DFT results

| Crystal | Space group | Case | Functional | Result | observed |
|---|---|---|---|---|---|
| fcc copper | - | +3% [111] uniaxial strain, lateral dimensions fixed | LDA (VWN) | DOS within ~0.2 eV of E_F 0.300 states/eV per atom; mean magnitude of the group velocity on the Fermi surface 10.92 10⁵ m/s; unscreened plasma energy averaged over polarisation directions 9.002 eV; basal-plane Drude plasma energy ħω_p 9.017 eV; ω_p ∥ c 8.973 eV; orientation-averaged ρλ product 6.659 10⁻¹⁶ Ω m² | unstrained Cu (Fm-3m): plasma energy = 8.88 eV (Drude fit to measured dielectric function), plasma energy = 9.3 eV (optical constants), plasma energy = 8.7 eV (Drude fit with constant interband permittivity) |
| MgTe | Cmc21 | - | PET-OMAD-S (machine-learned potential) | shear modulus (VRH average) 11.45 GPa; E_Hill 31.09 GPa; ν_VRH 0.357; longitudinal wave velocity of the polycrystalline aggregate 3.694 km/s; transverse acoustic velocity v_T in polycrystalline form 1.740 km/s; Debye temperature derived from elastic moduli 181.1 K | - |
| rhombohedral HfSiC2 | #160 | - | PBE0 | computed VBM–CBM gap 2.7 eV | - |
| tetragonal TaWSi4 | #123 | - | RPBE | DOS within ~0.2 eV of E_F 0.219 states/eV per atom | - |